## monoclinic HfO2 (space group P21/c), lutetium dopant on a hafnium site paired with a titanium dopant on a hafnium site
DFT-r2SCAN results
lowest total energy found for defects 4.54 Å apart minus that of the nearest pair in the -1 charge state: 0.13 eV

## romarchite (SnO), potassium dopant on a tin site paired with a sodium dopant on a tin site
DFT-r2SCAN results
lowest total energy found for defects 4.94 Å apart minus that of the nearest pair in the -2 charge state: -0.03 eV

## Si-I, carbon substitutional paired with an indium substitutional
DFT-r2SCAN results
lowest total energy found for defects 3.85 Å apart minus that of the nearest pair in the -1 charge state: 0.58 eV
lowest total energy found for defects 4.52 Å apart minus that of the nearest pair in the -1 charge state: 0.75 eV
lowest total energy found for defects 5.45 Å apart minus that of the nearest pair in the -1 charge state: 0.70 eV

## wurtzite GaN (space group P63mc), fluorine dopant on a nitrogen site paired with a magnesium dopant on a gallium site
DFT-r2SCAN results
lowest total energy found for defects 3.23 Å apart minus that of the nearest pair in the +1 charge state: 0.54 eV
lowest total energy found for defects 3.73 Å apart minus that of the nearest pair in the +1 charge state: 0.69 eV
lowest total energy found for defects 3.74 Å apart minus that of the nearest pair in the +1 charge state: 0.70 eV
lowest total energy found for defects 4.54 Å apart minus that of the nearest pair in the +1 charge state: 0.74 eV

## β-Ga2O3 (space group C2/m), carbon dopant on an oxygen site paired with a fluorine dopant on an oxygen site
DFT-r2SCAN results
lowest total energy found for defects 4.01 Å apart minus that of the nearest pair in the -1 charge state: 0.66 eV
lowest total energy found for defects 4.41 Å apart minus that of the nearest pair in the -1 charge state: 0.87 eV

## zinc-blende ZnS (space group F-43m), Na on Zn's site next to Na on Zn's site
DFT-r2SCAN results
lowest total energy found for defects 5.39 Å apart minus that of the nearest pair in the -2 charge state: -0.22 eV

## wurtzite AlN (space group P63mc), germanium dopant on an aluminum site paired with a silicon dopant on an aluminum site
DFT-r2SCAN results
lowest total energy found for defects 4.37 Å apart minus that of the nearest pair in the +2 charge state: -0.21 eV

## bixbyite In2O3 (space group Ia-3), vacancy of In next to a vacancy of O
DFT-r2SCAN results
lowest total energy found for defects 3.83 Å apart minus that of the nearest pair in the -1 charge state: 1.29 eV
lowest total energy found for defects 4.03 Å apart minus that of the nearest pair in the -1 charge state: 1.50 eV
lowest total energy found for defects 4.28 Å apart minus that of the nearest pair in the -1 charge state: 1.51 eV
lowest total energy found for defects 4.3 Å apart minus that of the nearest pair in the -1 charge state: 1.58 eV
lowest total energy found for defects 4.31 Å apart minus that of the nearest pair in the -1 charge state: 1.19 eV
lowest total energy found for defects 4.34 Å apart minus that of the nearest pair in the -1 charge state: 1.37 eV

## zinc-blende GaAs, tin dopant on a gallium site paired with a vacant gallium site
DFT-r2SCAN results
remark: Sn_Ga–v_Ga can rearrange into a lower defect
lowest total energy found for defects 5.67 Å apart minus that of the nearest pair in the -2 charge state: 0.27 eV

## HfZrO4 (space group Pc), F on O's site next to Y on Hf's site, an ordered alloy
DFT-r2SCAN results
lowest total energy found for defects 3.55 Å apart minus that of the nearest pair in the 0 charge state: 0.22 eV
lowest total energy found for defects 3.74 Å apart minus that of the nearest pair in the 0 charge state: 0.22 eV
lowest total energy found for defects 4.45 Å apart minus that of the nearest pair in the 0 charge state: 0.21 eV
lowest total energy found for defects 4.74 Å apart minus that of the nearest pair in the 0 charge state: 0.21 eV
lowest total energy found for defects 4.77 Å apart minus that of the nearest pair in the 0 charge state: 0.25 eV
lowest total energy found for defects 4.81 Å apart minus that of the nearest pair in the 0 charge state: 0.20 eV

## anatase (TiO2), magnesium dopant on a titanium site paired with a nitrogen dopant on an oxygen site
DFT-r2SCAN results
lowest total energy found for defects 3.87 Å apart minus that of the nearest pair in the -3 charge state: -0.45 eV
lowest total energy found for defects 4.24 Å apart minus that of the nearest pair in the -3 charge state: -0.47 eV
lowest total energy found for defects 4.27 Å apart minus that of the nearest pair in the -3 charge state: -0.47 eV

## rutile SnO2, indium dopant on a tin site paired with a zinc dopant on a tin site
DFT-r2SCAN results
lowest total energy found for defects 4.76 Å apart minus that of the nearest pair in the -3 charge state: -0.29 eV